Cs2PtS2 [Immm, orthorhombic] by DFT-HSE06 → calculated least direct gap 2.74 eV
AgSbCl4 [P2/c, monoclinic] by DFT-HSE06 → calculated least direct gap 3.84 eV
SrLa2O4 [Cmce] by DFT-HSE06 → calculated least direct gap 4.34 eV, calculated band gap with spin-orbit coupling 4.17 eV, density 5.39 g/cm³, energy above competing phases 197 meV/atom
Cs2N2F [C2/m] by DFT-r2SCAN → calculated least direct gap 0.32 eV